tetragonal TiPd5Cu2(100) surface (I4/mmm, No. 139), 9.8 Å thin film by r2SCAN → density of states within about 0.2 eV of the Fermi level 0.332 states/eV per atom
tetragonal Sc3Ru2Al(110) surface (P4/mmm, No. 123), 9.1 Å thin film by r2SCAN (remark: doubtful) → density of states within about 0.2 eV of the Fermi level 0.699 states/eV per atom
tetragonal BaAu2InSn(110) surface (P4/nmm, No. 129), 4.9 Å thin film by r2SCAN → density of states within about 0.2 eV of the Fermi level 0.639 states/eV per atom
hexagonal Sc6IrAs2(10-10) surface (P-62m, No. 189), 19.0 Å thin film by BEEF-vdW → density of states within about 0.2 eV of the Fermi level 1.186 states/eV per atom
Sn4SbP2 (R-3m) by PBEsol → density of states within about 0.2 eV of the Fermi level 0.370 states/eV per atom, shear modulus (Hill average) 28.15 GPa, Young's modulus (Hill average) 72.49 GPa, elastic constant C11 91.27 GPa, elastic constant C12 36.51 GPa, elastic constant C13 43.98 GPa
rock-salt ThC(001) surface (Fm-3m, No. 225), 10.6 Å thin film by rMS-RPBEl → density of states within about 0.2 eV of the Fermi level 0.333 states/eV per atom
In8Se, (100)-oriented slab, ≈11-Å-thick layer by r2SCAN → density of states within about 0.2 eV of the Fermi level 0.441 states/eV per atom
tetragonal RuRh4Al5(110) surface (P4/mmm, No. 123), 8.4 Å thin film by r2SCAN → density of states within about 0.2 eV of the Fermi level 0.475 states/eV per atom